At the r2SCAN+U level, Mn7F16 (space group R-3) shows a B0 of 70 GPa.
According to r2SCAN, β1-Mg3In has a B0 of 45 GPa.
According to r2SCAN, La9Co2Pb3 (space group P-3m1) has a B0 of 40 GPa.
At the r2SCAN+U level, Ba2Cu3O5 (space group Cmmm) shows a B0 of 105 GPa.
According to PBEsol, TiTaSe (space group P4/nmm) has a B0 of 69 GPa.
According to r2SCAN, Al3S4 (space group Fd-3m) has a B0 of 91 GPa.
At the r2SCAN level, PdCd2In (space group P63/mmc) shows a B0 of 88 GPa.
At the r2SCAN+rVV10 level, Cs2SiSe2S (space group C2/m) shows a B0 of 17 GPa.
At the r2SCAN+rVV10 level, ZrSeS (space group P2_1/m) shows a B0 of 34 GPa.
According to r2SCAN, HgCd2S3 (space group Imm2) has a B0 of 60 GPa.
According to r2SCAN+U, Li2Mn3Si2O8 (space group P1) has a B0 of 75 GPa.
At the r2SCAN level, FeIr3 (space group Pm-3m) shows a B0 of 307 GPa.
According to r2SCAN, Ca4Al6CrO16 (space group I-4) has a B0 of 79 GPa.
At the PBEsol level, La3Rh4Ge4 (space group Immm) shows a B0 of 123 GPa.
According to r2SCAN, NbCoGe (space group F-43m) has a B0 of 195 GPa.
According to r2SCAN, Gd3WO6(BO3) (space group P6_3) has a B0 of 134 GPa.